Calculated properties

1. rhombohedral BaMgCu2 (R-3m): hybrid DFT (HSE06) volume 26 Å³/atom
2. rhombohedral Cs2RbMg3H9 (R-3m): DFT (r2SCAN) volume 16 Å³/atom
3. TaRu5 (Cmmm): r²SCAN+rVV10 volume 14 Å³/atom
4. trigonal Sb2Al2N3P (P3m1): DFT (r2SCAN) volume 15 Å³/atom
5. tetragonal Au3PtGa4 (P4/mmm): PET-OMat-S (machine-learned potential) volume 17 Å³/atom
6. monoclinic TlSrFCl2 (P2_1/m): r²SCAN+rVV10 volume 27 Å³/atom
7. orthorhombic GaIn2P3 (Imm2): PET-MAD-S 1.6 (machine-learned potential) volume 24 Å³/atom
8. Au5Al (P4/mmm): PET-OMAD-S (machine-learned potential) volume 17 Å³/atom
9. trigonal TaNb5S6 (P-31m): DFT (LDA) volume 15 Å³/atom
10. rhombohedral Sr2SeTe (R-3m): PET-OMAD-S (machine-learned potential) volume 33 Å³/atom
11. orthorhombic LaGaAl (Amm2): PET-OMat-S (machine-learned potential) volume 25 Å³/atom
12. rhombohedral Pb5Se4Te (R-3m), 4 GPa: PET-MAD-S 1.6 (machine-learned potential) volume 28 Å³/atom
13. orthorhombic HgInNO (Pmc2_1): hybrid DFT (HSE06) volume 17 Å³/atom
14. hexagonal TiRuAl2 (P-6m2): BEEF-vdW volume 15 Å³/atom
15. Hf3TiC4 (Pm-3m): hybrid DFT (HSE06) volume 12 Å³/atom
16. rhombohedral Sr2OS (R-3m): DFT (r2SCAN) volume 22 Å³/atom